Calculated properties

At the r²SCAN level, Ag on Hf's site in monoclinic HfO2 (space group P21/c) (net spin 0 μB at charge +1 and 1 μB at charge 0) (remark: one charge is never the lowest (negative U); such energies were too low in their lab check) shows an Eem for electron capture at q = +1 (vertical, if radiative) of 2.25 eV.

According to r²SCAN, Be on Al's site next to a vacancy of Al in wurtzite AlN (space group P63mc) (net spin 1 μB at charge +1 and 0 μB at charge 0, in a metastable form at charge +1) (remark: the same atoms are lower as another defect; may be a broken-symmetry spin state; the spin is unsure; such energies were too low in their lab check) has an Eem for electron capture at q = +1 (vertical, if radiative) of 4.03 eV and a vertical optical transition energy for hole ionization at q = +1 of 0.87 eV.

According to HSE, Sb on Si's site next to interstitial H in diamond cubic Si (space group Fd-3m) (net spin 0 μB at charge +2 and 1 μB at charge +1) (remark: one charge is never the lowest (negative U); the pair isn't bound at some charges; such energies were too low in their lab check) has an Eem for electron capture at q = +2 (vertical, if radiative) of 0.42 eV, a vertical absorption energy for exciting an electron from the defect at charge +1 to the conduction band of 0.55 eV, a vertical emission energy for radiative capture of a hole by the defect in charge state +1 of 0.59 eV and a vertical optical transition energy for hole ionization at q = +2 of 0.72 eV.

According to HSE, As(O) in beta-Ga2O3 (4-coordinate O site, mean O–Ga bond length 2.01 Å, spin-only moments 1 μB (charge +4) and 0 μB (charge +3)) (remark: it has rearranged away from the named sites; one charge is never the lowest (negative U); an unsure charge correction; the host also self-traps holes; such energies were too low in their lab check) has a vertical emission energy for radiative capture of a hole by the defect in charge state +3 of 0.20 eV and a vertical optical transition energy for hole ionization at q = +4 of 3.31 eV.